the gas-phase ion-pair formation e⁻ + EtNH2 → NH2CH2CH2⁺ (rearranged) + H⁻ + e⁻, parent molecule: ethylamine by r²SCAN-D4//ωB97X-D3(BJ) (remark: not checked against measurements) → E_th (thermochemical, 0 K) 8.75 eV
gas-phase dissociative attachment (e + Mo(CO)5(PF3) → PF3 + Mo(CO)5⁻) by ωB97M-V//ωB97X-D3(BJ) (remark: not checked against measurements) → E_th (thermochemical, 0 K) -0.18 eV
gas-phase dissociative ionization e⁻ + OMCTS → C7H21O4Si4⁺ (SMILES C[Si]1O[Si](C)(C)O[Si](C)(C)O[Si](C)(C)O1) + CH3 + 2 e⁻, parent molecule: octamethylcyclotetrasiloxane by PBE0-D3(BJ)//ωB97X-D3(BJ) (remark: not checked against measurements) → E_th (thermochemical, 0 K) 9.53 eV
reaction PBr2(g) + e⁻ → PBr⁺(g) + Br(g) + 2e⁻ by r²SCAN-D4//ωB97X-D3(BJ) (remark: not checked against measurements) → E_th (thermochemical, 0 K) 11.86 eV
gas-phase dissociative electron attachment e⁻ + Ru(dmbd)(CO) → Ru(CO)⁻ + dmbd, dmbd: 2,3-dimethylbutadiene by ωB97M-V//ωB97X-D3(BJ) (remark: not checked against measurements) → E_th (thermochemical, 0 K) 1.61 eV
fragmentation of a free ZnH molecule into atomic zinc and the H⁻ anion upon electron capture by PBE0-D3(BJ)//ωB97X-D3(BJ) (remark: not checked against measurements) → E_th (thermochemical, 0 K) 0.33 eV
gas-phase negative ion formation via e⁻ + RuF(CO) → Ru(CO)⁻ + F by PBE0-D3(BJ)//ωB97X-D3(BJ) (remark: not checked against measurements) → E_th (thermochemical, 0 K) 3.23 eV
gas-phase ion-pair formation e⁻ + SiF4(thf) → SiF3(thf)⁺ + F⁻ + e⁻, thf: tetrahydrofuran by PBE0-D3(BJ)//ωB97X-D3(BJ) (remark: not checked against measurements) → E_th (thermochemical, 0 K) 8.45 eV
electron-induced cleavage of a free Sr(OH)2 molecule into neutral Sr(OH), the OH⁺ fragment ion and 2 outgoing electrons by B2GP-PLYP-D3(BJ)//ωB97X-D3(BJ) (remark: not checked against measurements) → E_th (thermochemical, 0 K) 17.34 eV
gas-phase dissociative attachment (e + Mo(CO)3(PF3) → CO + Mo(CO)2(PF3)⁻) by r²SCAN-D4//ωB97X-D3(BJ) (remark: not checked against measurements) → E_th (thermochemical, 0 K) 0.25 eV
gas-phase dissociative electron attachment e⁻ + Ru(EtCp) → Ru⁻ + EtCp by ωB97M-V//ωB97X-D3(BJ) (remark: not checked against measurements; an atom's spin-orbit lowering may be too small) → E_th (thermochemical, 0 K) 2.33 eV
gas-phase ion-pair formation e⁻ + AlMe2(Me-amd) → AlMe2⁺ + Me-amd⁻ + e⁻, Me-amd: N,N'-dimethylacetamidinato by B2GP-PLYP-D3(BJ)//ωB97X-D3(BJ) (remark: not checked against measurements) → E_th (thermochemical, 0 K) 9.57 eV
gas-phase dissociative ionization e⁻ + GeMe2(tBu) → GeMe2⁺ + tBu + 2 e⁻ by ωB97M-V//ωB97X-D3(BJ) (remark: not checked against measurements) → E_th (thermochemical, 0 K) 9.49 eV
gas-phase dissociative ionization e⁻ + AlH2(OSiMe3) → AlH(OSiMe3) + H⁺ + 2 e⁻ by r²SCAN-D4//ωB97X-D3(BJ) (remark: not checked against measurements) → E_th (thermochemical, 0 K) 17.00 eV
gas-phase dissociative ionization e⁻ + Si(NMe2)3(OH) → Si(NMe2)2(OH) + NMe2⁺ + 2 e⁻ by ωB97M-V//ωB97X-D3(BJ) (remark: not checked against measurements; a ground state's spin is unsure; the ion is taken intact, though it has a lower isomer) → E_th (thermochemical, 0 K) 13.17 eV
the gas-phase dissociative electron attachment e⁻ + B(CF3) → B + CF3⁻ by CCSD(T)//ωB97X-D3(BJ) (remark: not checked against measurements) → E_th (thermochemical, 0 K) 1.61 eV
gas-phase dissociative electron attachment e⁻ + InMe(PH3) → InMe⁻ + PH3 by B2GP-PLYP-D3(BJ)//ωB97X-D3(BJ) (remark: not checked against measurements) → E_th (thermochemical, 0 K) 0.07 eV
gas-phase dissociative electron attachment e⁻ + Ta(NtBu)(OH)2 → Ta(NtBu)(OH) + OH⁻ by PBE0-D3(BJ)//ωB97X-D3(BJ) (remark: not checked against measurements) → E_th (thermochemical, 0 K) 3.86 eV
gas-phase dissociative attachment (e + GeH3(SiH3) → SiH3⁻ + GeH3) by PBE0-D3(BJ)//ωB97X-D3(BJ) (remark: not checked against measurements) → E_th (thermochemical, 0 K) 1.73 eV
the gas-phase dissociative ionization e⁻ + MoO2Cl2(SMe2) → MoOCl2(SMe2)⁺ + O + 2 e⁻ by ωB97M-V//ωB97X-D3(BJ) (remark: not checked against measurements) → E_th (thermochemical, 0 K) 12.55 eV
gas-phase dissociative electron attachment e⁻ + PhCOOH → Ph + HOCO⁻, parent molecule: benzoic acid by B2GP-PLYP-D3(BJ)//ωB97X-D3(BJ) (remark: not checked against measurements) → E_th (thermochemical, 0 K) 3.23 eV
gas-phase dissociative ionization e⁻ + RuMe(CO) → RuMe⁺ + CO + 2 e⁻ by B2GP-PLYP-D3(BJ)//ωB97X-D3(BJ) (remark: not checked against measurements; a ground state's spin is unsure) → E_th (thermochemical, 0 K) 9.71 eV
electron-attachment-induced cleavage of vapor-phase GeI4 into neutral GeI3 and the atomic iodine anion by CCSD(T)//ωB97X-D3(BJ) (remark: not checked against measurements) → E_th (thermochemical, 0 K) -0.68 eV
gas-phase dissociative electron attachment e⁻ + Se(SMe)2 → Se(SMe) + SMe⁻ by ωB97M-V//ωB97X-D3(BJ) (remark: not checked against measurements) → E_th (thermochemical, 0 K) 0.30 eV